Simulation summary

| Formula | Case | Method | Lowest zone-centre optic mode frequency (negative when imaginary) [cm-1] |
|---|---|---|---|
| S4TaW | 2D sheet | PET-OMat-S (machine-learned potential) | 112.4 |